When In2TlCsICl3 (Pm) is calculated with PBEsol, the theoretical E_gap is 2.14 eV.
When AgAu5In4Sb4 (P-1) (at 3 GPa) is calculated with r2SCAN, the lattice constant a is 6.766 Å, the lattice constant b is 6.793 Å, the lattice constant c is 8.128 Å, the volumetric mass density is 10.41 g/cc, the average nearest-neighbor distance is 2.720 Å and the minimum first-shell distance around In is 2.737 Å.